Crystal	Space group	System	Functional	Result
La2PdCu3Ge4	P-4m2	-	BEEF-vdW	D(E) averaged from about 0.4 eV below to about 0.4 eV above E_F 0.446 states/eV per atom
Pd4GaAl3	R3	neutral Ga-on-Pd antisite defect (13-fold site), periodic cell with 32 atoms	HSE06	D(E) averaged from about 0.4 eV below to about 0.4 eV above E_F 0.137 states/eV per atom
tantalum disilicide	P3212	Cu on the Ta site, 1 of 9 replaced	HISS	D(E) averaged from about 0.4 eV below to about 0.4 eV above E_F 0.216 states/eV per atom
Ba7ZrCa4Au4	Imm2	long dopant–dopant distance	HISS	D(E) averaged from about 0.4 eV below to about 0.4 eV above E_F 0.805 states/eV per atom
HfZr3Al2C2	P3m1	neutral Al interstitial, 32-atom cell	HSE06	D(E) averaged from about 0.4 eV below to about 0.4 eV above E_F 0.255 states/eV per atom
Nb3VB4	Pc	-	GAM	D(E) averaged from about 0.4 eV below to about 0.4 eV above E_F 0.304 states/eV per atom
Ti3AlN2 MAX phase	-	neutral missing N atom, periodic cell with 48 atoms	vdW-DF2	D(E) averaged from about 0.4 eV below to about 0.4 eV above E_F 0.504 states/eV per atom
CoNiAl12	P-1	-	r2SCAN	D(E) averaged from about 0.4 eV below to about 0.4 eV above E_F 0.375 states/eV per atom; ΔE_mix vs. C2/m NiAl6 and C2/m CoAl6 -0.568 meV per atom